Computed values

Within PBEsol, K₂CdSiTe₄ in Fmm2, #42 (+2.25% biaxial strain in (010), no Poisson relaxation) (remark: doubtful) is found to have an electron effective mass m* of 0.50 m0.

Within PBEsol, Cs2TlAlCl6 in Fm-3m (+0.75% biaxial strain in the (111) plane) (remark: doubtful) is found to have an electron effective mass m* of 0.43 m0.

Within HLE16, Tl₄C₂Te₅Se in C2, #5 is found to have an electron effective mass m* of 1.85 m0.

BeZn₄Te₅ in I-4, #82 was studied in PBEsol, where its electron effective mass m* equals 0.11 m0.

Within r²SCAN+D4, ordered In₀.₄Ga₀.₆P in Imm2, #44 ((100) plane strained biaxially by +0.8%) is found to have an electron effective mass m* of 0.11 m0.

Ga₂B₃N₅ in Cm, #8 was studied in r2SCAN, where its electron effective mass m* equals 0.44 m0.

CsHF₂ in P6₃/mmc, #194 was studied in HSE06, where its electron effective mass m* equals 0.58 m0.

h-BN in P6₃/mmc, #194 ((0001) plane strained biaxially by -4.5%) was studied in LDA, where its electron effective mass m* equals 0.49 m0.

Within r2SCAN, LaIrH₆ in R-3m, #166 is found to have an electron effective mass m* of 0.70 m0.

Ca₄Mg₂As₂BiSb in Cm, #8 (ε_[001] = +0.5%, uniaxial) was studied in PBEsol, where its electron effective mass m* equals 0.29 m0.

Bi₆O₈Te in R-3, #148 was studied in HLE16, where its electron effective mass m* equals 0.69 m0.

Ar in Im-3m, #229 (P = 2 GPa) was studied in LDA+SOC, where its electron effective mass m* equals 0.51 m0. Measurements on Ar (solid, Fm-3m) at ambient pressure find an electron mass of 0.5 m_e (from Wannier series of Xe impurity, impurity exciton spectra).

Within LDA, a sheet of InSiTe3 (-1.5% biaxial strain in its plane) is found to have an electron effective mass m* of 0.29 m0.

Within HSE06+D3, HgO in P3₂21, #154 is found to have an electron effective mass m* of 1.20 m0.

Mg₃WN₄ in C2/m, #12 ((001) plane strained biaxially by -0.5%) was studied in r2SCAN, where its electron effective mass m* equals 1.24 m0.

InSe in C2/m, #12 (-1.5% biaxial strain in (100), no Poisson relaxation) was studied in optPBE-vdW, where its electron effective mass m* equals 0.22 m0. Experimentally, unstrained InSe (phase not stated) has an electron mass of 0.143 m_e.

Within r2SCAN, SrB₂O₄ in Cccm, #66 is found to have an electron effective mass m* of 0.88 m0.

Within rev-vdW-DF2, As2S2Se in R3m (on the lattice of Sb2S2Se) (remark: doubtful: the gap is so narrow that the bands may be inverted) is found to have an electron effective mass m* of 0.18 m0.

In₂SnSi₃O₁₁ in P1, #1 was studied in mBJ, where its electron effective mass m* equals 0.64 m0.

Within r²SCAN+D3(BJ), As8SeS5Te6 in Pm is found to have an electron effective mass m* of 0.21 m0.

LiGaC₄N₄ in P-43m, #215 was studied in WC, where its electron effective mass m* equals 2.65 m0.

Li2MgSiS4 in I-4 was studied in PBEsol, where its electron effective mass m* equals 0.50 m0.

Ir₄As₄Te₃Se in R3, #146 was studied in r2SCAN, where its electron effective mass m* equals 0.37 m0.

Within r2SCAN, scheelite-type YVO4 in I41/a (-4.5% uniaxial strain along [001]) (remark: doubtful) is found to have an electron effective mass m* of 3.33 m0.